Li5Cu2Si2 (P-3m1) by r2SCAN meta-GGA => energy of formation -0.2 eV per atom
Cs5KTi2O7 (P21) by r2SCAN meta-GGA => energy of formation -2.4 eV per atom
MgZn7Se8 (F-43m) by HSE06 hybrid DFT => energy of formation -0.9 eV per atom
AlSi2C2N (P3m1) by r2SCAN meta-GGA => energy of formation -0.7 eV per atom